alpha-Bi2SeO5 (Aem2), +3.6% shear strain between [001] and [100]
functional: HSE06+D3(BJ)
computed band gap: 4.1 eV